Simulation summary

| Compound | System | Functional | Remark | Absolute IR intensity A per cell (E-field perpendicular to the surface) [km/mol] |
|---|---|---|---|---|
| otherwise H-covered Si(110) | band of the symmetric Si-H stretch of SiH3 bonded to Si (one mode per cell) at the reacting site before the step SiH3* → SiH* + H2(g) (at two bonded surface atoms (Si-SiH3 and Si-H)), 1.3 nm² cell | r2SCAN+rVV10 | not checked against measurements; this method's intensities are noisy on Si and Ge, and weak ones by twofold or more | 25 |
| amorphous SiO₂ with 4.1 OH/nm² | band of the bend of OH bonded to Mo and Si (one mode per cell) at the reacting site before the step O-H* + O-MoCl4* → (O)2MoCl3* + HCl (earlier: MoCl5 binds at O-H and loses Cl as HCl), simulation cell of 1.5 nm² | rev-vdW-DF2 | not checked against measurements; one small patch, and a learned potential made the glass | 47 |